Computed values

[LDA+SOC] ScZrNi2 (110) (Fm-3m, cubic), 11.1 Å film: calculated band gap E_g = 0.0 eV
[rev-vdW-DF2] SrMgAu5 (I-4m2) (remark: doubtful: it includes the strain energy of another functional's geometry): formation energy per atom = -0.5 eV atom⁻¹
[r²SCAN+rVV10] trilayer nickelate La4Ni3O8, substitutional germanium on the nickel site (GeNi) (site 1 of 2), 1 in 6: density of electronic states g(E) within roughly 0.4 eV on either side of the Fermi level = 0.122 states/eV per atom, spin polarisation in the vicinity of the Fermi level = 6.75 %, total magnetic moment per cell = 3.48 Bohr magnetons, maximum atom-resolved spin moment = 1.024 Bohr magnetons
[r2SCAN meta-GGA] AgZn4 (Immm), (110) surface, 9.2 Å film: mean nearest-neighbour (NN) spacing = 2.660 Å, z_max − z_min of the slab's atomic positions = 7.122 Å, shortest nearest-neighbor distance = 2.641 Å
[r2SCAN meta-GGA] perovskite NaFeF3 (100), 5.7 Å film: net magnetic moment μ = 0.8 μB per atom
[rev-vdW-DF2] CrSnO2 (P63/mmc), Sb substituting for Sn, 1 in 8 (remark: doubtful: it includes the strain energy of another functional's geometry): substitution energy = 0.5 eV
[GGA-PBEsol] ZrCuGa (P-6m2, hexagonal), neutral copper self-interstitial (Cu_i), 36-atom cell, from the pure elements: defect formation energy = 0.7 eV
[optB86b-vdW] MnAl (110) (Pm-3m, cubic), 14.4 Å film: density of electronic states g(E) within roughly 0.2 eV on either side of the Fermi level = 1.011 states/eV per atom, spin polarisation in the vicinity of the Fermi level = -42.19 %, maximum atom-resolved spin moment = 3.346 Bohr magnetons
[GGA-PBEsol] ZrRh8Sb2 (Immm), (001) surface, 12.1 Å film: γ_surf = 2.0 J m-2
[GGA-PBEsol] CuAl3 (11-20) (R-3m, rhombohedral), 5.6 Å film: calculated band gap E_g = 0.0 eV
[SOGGA] Ca2GeSiN4 (I-4, tetragonal), substitutional bismuth on the silicon site (BiSi), 1 in 4: total magnetic moment per cell = 0.929 Bohr magnetons, maximum atom-resolved spin moment = 0.134 Bohr magnetons
[r2SCAN meta-GGA] Ir3Co5 (I4/mmm, tetragonal), neutral missing cobalt atom (VCo) (next to 6 Co and 6 Ir), 32-atom cell: density of electronic states g(E) within roughly 0.4 eV on either side of the Fermi level = 1.013 states/eV per atom, spin polarisation in the vicinity of the Fermi level = -38.22 %, total magnetic moment per cell = 47.67 Bohr magnetons, maximum atom-resolved spin moment = 2.143 Bohr magnetons